DFT results

the reaction RuCp(CO)* → Ru(CO)* + (Cp)* on Ru(10-11) was studied in harmonic transition-state theory on RPBE//rev-vdW-DF2 (remark: DFT didn't follow the whole path), where its lg(k_fwd/s⁻¹) at 200 °C equals -2.9, its lg(k_fwd/s⁻¹) at 300 °C equals -0.2, its lg(k_fwd/s⁻¹) at 400 °C equals 1.8 and its base-10 logarithm of the per-site reverse rate constant in s⁻¹ at 300 °C and unit coverages equals 2.8.